First-principles data

Formula & Space group & Case & Theory & Remark & Result \\
\hline
V_N near the interface of coherently strained Al0.25Ga0.75N on GaN(0001) & - & Al0.25Ga0.75N side of interface 1, which is the Ga-polar (0001) face of GaN, 1.0 Å in, 4 Ga nearest neighbours & HSE06 & one site in one model; this method missed its lab check & ε_vert(0→-1) − E_VBM(GaN) 3.90 eV; E_rel (q: 0 → -1, after the vertical transition) 0.70 eV; ε_vert(-1→0) − E_VBM(GaN) 2.44 eV; E_rel (q: -1 → 0, after the vertical transition) 0.76 eV; mass-weighted distortion ΔQ (0/-1) 2.9 amu^½ Å \\
MoSe2 (6 layers, stacked AbA BcB CaC AbA BcB CaC) & - & atomic planes listed from the bottom, A/B/C for anions and a/b/c for cations & optB86b-vdW & not checked against measurements & absolute VBM position (referenced to the vacuum above) -5.267 eV; conduction band minimum relative to the top vacuum level -4.428 eV \\
wet-etch reaction in which aqueous HF2⁻ breaks the Si-Si bond of silicon modeled as a Si(SiH3)F2-SiH3 cluster & - & explicit solvation by 3 further H2O, 1 mol dm⁻³ etchant, by an associative mechanism & r²SCAN-D4/SMD//B3LYP-D4 & this method missed its lab check; the change with temperature is unreliable & log10 of the per-bond transition state theory rate in s⁻¹ at 80 °C in 1 M etchant 3.1 \\
(104)/[010] STGB in C11b MoSi2 & - & - & r²SCAN & not checked against measurements & grain-boundary energy γGB 1.796 J/m^2; areal excess volume 0.18 Å \\
gaseous AsH2(OEt) & - & name: ethoxyarsine & binary-encounter-Bethe (BEB) theory on Hartree-Fock orbitals with an ωB97M-V threshold & not checked against measurements & Maxwell-averaged electron ionisation rate coefficient ⟨σv⟩ at Te = 2 eV 2.2e-16 m³/s; Maxwell-averaged electron ionisation rate coefficient ⟨σv⟩ at Te = 3 eV 1.9e-15 m³/s; Maxwell-averaged electron ionisation rate coefficient ⟨σv⟩ at Te = 5 eV 1.3e-14 m³/s; Maxwell-averaged electron ionisation rate coefficient ⟨σv⟩ at Te = 10 eV 7.3e-14 m³/s \\
a free-standing (10-10) film of 12 cation layers cut from α (corundum, R-3c) Al2O3 & - & indexed on a 4.8 × 4.8 × 13.0 Å cell, with 3 × (O replaced by NH) on each face per 62 Å² cell & r²SCAN+rVV10 & not checked against measurements & mean cation–anion bond length in cation layer 1 (numbered from the surface, average of the two faces) 1.829 Å; mean cation–anion bond length in cation layer 2 (numbered from the surface, average of the two faces) 1.913 Å; mean cation–anion bond length in cation layer 3 (numbered from the surface, average of the two faces) 1.886 Å; mean cation–anion bond length in cation layer 4 (numbered from the surface, average of the two faces) 1.901 Å; mean cation–anion bond length in cation layer 5 (numbered from the surface, average of the two faces) 1.900 Å; mean cation–anion bond length in cation layer 6 (numbered from the surface, average of the two faces) 1.898 Å \\
reaction NbOCl2(g) + e⁻ → NbCl2⁺(g) + O⁻(g) + e⁻ & - & - & ωB97M-V//ωB97X-D3(BJ) & not checked against measurements; unsure, as CCSD(T) disagrees & thermodynamic energy threshold E_thr at 0 K 13.77 eV \\
a-InGaZnO (In:Ga:Zn = 5:1:3) & - & O atom (bonded to 2 In and 1 Ga; 3.45 Å from the defect) at interstitial H (charge +1; as a hydroxyl; nearest metals Zn at 2.4 Å, In at 2.5 Å, In at 2.8 Å, In at 3.0 Å and In at 3.1 Å) & LAK on r²SCAN geometries & such values missed their lab check; a learned potential made the glass & NQCC C_Q for ¹⁷O 5.23 MHz \\
TiO2 in the rutile structure & - & (001)-oriented film at 25% of the full misfit strain on RuO2, P42/mnm symmetry, axes of the ideal rutile cell, a ≤ b & r²SCAN+rVV10 & not checked against measurements & lattice parameter along the a axis 4.554 Å; lattice parameter b 4.554 Å; length of lattice vector c 2.963 Å; volume per formula unit 30.73 Å^3 \\
surface reaction BHOC(CH3)(CHC(CH3)(O))_ads → acac_ads + BH_ads on Rh(211) & - & acac: acetylacetonate & r²SCAN+rVV10//rev-vdW-DF2 & not checked against measurements; a bond is so stretched that an adsorbate may be little more than its pieces; the slab's lower magnetic state isn't used & ΔE_rxn (species adsorbed separately) -0.25 eV \\
O vacancy close to the interface between Al2O3 and 4H-SiC(0001) & - & Al2O3/4H-SiC interface #1 (Si-face, (0001)), 4.8 Å on the amorphous Al2O3 side, bonded to 4 Al & HSE06 & one site in one model; a lower structure may be missing; this method missed its lab check & U_eff (q = +1) -0.41 eV \\
solution reaction HCl + Hf(OH)3(OHfF(OH)2) → HfFCl(OH)2 + Hf(OH)4 (solvent: water) & - & un-ionized molecules at 1 M in pure water, without explicit solvation & ωB97M-V/SMD//B3LYP-D4 & checked against only a few measurements & ΔrG(25 °C) -29.3 kJ/mol; reaction energy (electronic, no ZPE or thermal corrections) -13.3 kJ/mol \\
ordered Mg0.5Cd0.5Ag & Fm-3m, cubic & - & r²SCAN & not checked against measurements & Cd p-orbital share of the PDOS at EF 16 % \\
gas-phase reaction SiCl3N(CH3)2 → SiCl3NCH3 + CH3 & - & - & a collision-limit estimate on PBE0-D3(BJ) with Lindemann falloff & not checked against measurements & log₁₀ kub (s⁻¹), upper bound at T = 300 °C and p(N2) = 100 Pa -12.7 \\
OH-terminated amorphous SiO2 (4.1 OH nm⁻²) & - & band of the O-H stretch of OH bonded to Si (2 modes per cell) at the reacting site before the step O-H* + SiMe3(NMe2) → O-SiMe2(NMe2)* + CH4, A_cell = 1.5 nm² & r²SCAN+rVV10 & not checked against measurements; one small patch, and a learned potential made the glass & surface-normal component of the infrared intensity per cell 65 km/mol \\
a 6-atom Rh cluster on monolayer 1T-SnS2 & - & lowest flat-lying form & r²SCAN+rVV10 & the flat form isn't level & shortest intracluster Rh–Rh distance 2.47 Å; shortest interatomic distance to S in the surface 2.13 Å; total Bader charge of the cluster 0.77 e; Hirshfeld-partitioned net spin moment on the supported cluster 1.6 μ_B; binding energy of the cluster to the surface, relative to the free cluster in the same frozen geometry (positive if bound) 14.35 eV \\
non-defective Si–O linkage near the a-SiO2/a-InGaZnO4 heterointerface (model 2) & - & 2.1 Å into the amorphous SiO2 from interface 1, total charge 0, reaction: Si-O + HCl → Si-Cl + H-O & HSE06 & one path at one site in one model; may include a change elsewhere in the stack; not checked against measurements & initial-state energy relative to the isolated neutral site and gas-phase HCl 1.18 eV; relative energy of the transition state (zero: separated neutral site and HCl gas molecule) 2.71 eV; final-state energy relative to the isolated neutral site and gas-phase HCl 2.33 eV \\
F adatom on mixed NH2/NH3-terminated AlN(0001), 3:1 NH2:NH3 on the top Al atoms & - & 1.00 adsorbates per nm² & r²SCAN+rVV10 & the slab has an unscreened polarization field & adsorption-induced deformation energy of the surface 1.42 eV; interaction energy of the deformed adsorbate and surface -3.78 eV; Ec^nl contribution to E_ads -0.05 eV; ZPE change on adsorption 0.04 eV; top harmonic vibrational wavenumber of the adsorbate 315 cm-1 \\
gas-phase reaction ZnMe(NEtMe) → ZnHMe + MeN=CHMe & - & - & PBE0-D3(BJ) & - & imaginary frequency of the transition state (absolute value) 655 cm-1; length of the C-H bond being cleaved at the first-order saddle point 1.622 Å; length of the Zn-N bond being cleaved at the first-order saddle point 2.068 Å; length of the incipient Zn-H bond at the first-order saddle point 1.684 Å \\
a free-standing (001) film of 4 cation layers cut from non-polar orthorhombic (Pbcn) ZrO2 & - & indexed on a 5.0 × 5.6 × 5.2 Å cell, bare & PBEsol on r²SCAN+rVV10 geometries & not checked against measurements & relative energy of the parent bulk polymorph, referenced to bulk monoclinic P21/c 159.5 meV per cation \\
bare Mo(110) & - & chlorotrimethylsilane adsorbed, 1.12 nm² cell, gas at 10 Pa & transition-state theory on rev-vdW-DF2//r²SCAN+rVV10 & this method missed its lab check on desorption & log10 of the equilibrium fractional coverage by the intact molecule at 250 °C, ignoring reactions -5.7 \\
diamond cubic Si & Fd-3m & interstitial W, in its lowest form at each charge & DD-r²SCAN & - & diagonal component of the isotropic elastic dipole tensor, P11 = P22 = P33 (charge state 0, positive for lattice expansion) 1.6 eV \\
one Ag atom on free-standing monolayer 1T-PtS2 with two S vacancies, one in each face and as close as they can be & - & - & rev-vdW-DF2 on r²SCAN+rVV10 geometries & not checked against measurements; the empty opening is metastable & penetration barrier through the sheet from the landing site 1.78 eV \\
the reaction CCHC* → CHC* + C* on Si-terminated HfSi(210) (axes b < c < a) & - & - & harmonic transition-state theory on RPBE//rev-vdW-DF2 & the surface itself rearranges & log10(k_rev/s⁻¹) at 300 °C, per site at unit coverages 6.5 \\